Task: estimate the r²SCAN result for La5Ir19P12 [P-62m, #189].
Answer: V/N 16 Å^3/atom

Q: What does r²SCAN give for MnAgSn [F-43m, #216]?
A: The maximum on-site magnetic moment is 4.29 Bohr magnetons, the saturation magnetization is 0.76 T, the absolute DOS spin polarization at E_F is 27 % and the energy advantage of parallel spin alignment over the best alternative arrangement is 76 meV per magnetic atom.